Computed values

## InGaZnO4 in P2/m, F on O's site next to N on O's site, Ga and Zn ordered in rows, charge +1, spin 1/2, on the O site with 2 Ga and 2 Zn at a mean 2.03 Å and the O site with 3 In and 1 Zn at a mean 2.12 Å, about Cs symmetry
r2SCAN on HSE06 geometries results
net spin on all the F atoms: 0.01 electrons
net spin on all the Ga atoms: -0.02 electrons
net spin on all the In atoms: 0.00 electrons
net spin on all the N atoms: 0.83 electrons
net spin on all the O atoms: 0.15 electrons
net spin on all the Zn atoms: 0.03 electrons

## α-gallium nitride, fluorine–phosphorus defect pair (F_i–P_N), charge 0, spin 1/2, about Cs symmetry
PBEsol on HSE06 geometries results
remark: this charge is never the stable one
net spin on all the F atoms: 0.13 electrons
net spin on all the Ga atoms: 0.19 electrons
net spin on all the N atoms: 0.32 electrons
net spin on all the P atoms: 0.35 electrons

## quartz (silica) in P3221, #154, hydrogen–fluorine defect pair (H_i–F_i), charge +1, spin 1/2, about C1 symmetry
PBEsol on HSE06 geometries results
remark: HSE06, which gave the structure, may spread the hole too far
net spin on all the F atoms: 0.16 electrons
net spin on all the H atoms: 0.00 electrons
net spin on all the O atoms: 0.85 electrons
net spin on all the Si atoms: -0.01 electrons

## monoclinic hafnium oxide in P21/c, #14, nitrogen–fluorine defect pair (N_O–F_O), charge +1, spin 1/2, on the O site with 3 Hf at a mean 2.08 Å and the O site with 3 Hf at a mean 2.08 Å, about C1 symmetry
PBEsol on HSE06 geometries results
remark: this charge is never the stable one
net spin on all the F atoms: 0.01 electrons
net spin on all the Hf atoms: 0.01 electrons
net spin on all the N atoms: 0.76 electrons
net spin on all the O atoms: 0.23 electrons

## diamond cubic Si in Fd-3m, Sn on Si's site next to interstitial F, charge 0, spin 1/2, about Cs symmetry
PBEsol on HSE06 geometries results
remark: this charge is never the stable one; probably depends on the cell's size
net spin on all the F atoms: 0.02 electrons
net spin on all the Si atoms: 0.87 electrons
net spin on all the Sn atoms: 0.12 electrons

## bixbyite In2O3 in Ia-3, Ge on In's site next to interstitial F, charge +1, spin 1/2, on the In site with 6 O at a mean 2.18 Å, about C1 symmetry
HSE06 results
remark: a lower, rearranged state exists
net spin on all the F atoms: 0.05 electrons
net spin on all the Ge atoms: -0.01 electrons
net spin on all the In atoms: -0.01 electrons
net spin on all the O atoms: 0.98 electrons